DFT results

With GGA-PBE, we obtain for Pb5O2F6 [Cm] a density of 6.30 g/cm³, an energy above competing phases of 54 meV/atom and a cohesive energy of 4.08 eV/atom.

Calculations on Ti2Na2Sb2O [I4/mmm, no. 139] with r²SCAN yield a density of 4.65 g/cm³, an energy above competing phases of -47 meV/atom, a cohesive energy of 4.03 eV/atom and a states at Fermi level of 0.14 per eV per atom.